Simulation summary

Formula; Space group; Theory; Heat of formation [eV atom⁻¹]
monoclinic Sr4Cr6SO16; C2; PBE+U; -2.4